1. initially bare MgO(100), then modified (O replaced by 2 F: 0.7 per nm²), recoil ejection of MgF2 from the surface, kick along the outward normal to the group MgF2 as a whole with ligands that it shared with its neighbours, which has 4 Mg-O and 5 F-Mg bonds to the surface and whose Mg lies 1.41 Å below the highest atom, 1.41 nm² cell at 0 K, one trajectory after a recoil of 11.7 eV: r2SCAN molecular dynamics MgF<sub>2</sub> displacement along the outward normal at t = 8.86 fs 0.520 angstrom, MgF<sub>2</sub> displacement along the outward normal at t = 18.44 fs 1.04 angstrom, MgF<sub>2</sub> displacement along the outward normal at t = 28.82 fs 1.54 angstrom, MgF<sub>2</sub> displacement along the outward normal at t = 41.1 fs 2.02 angstrom, MgF<sub>2</sub> displacement along the outward normal at t = 57.71 fs 2.53 angstrom, MgF<sub>2</sub> displacement along the outward normal at t = 78.86 fs 3.00 angstrom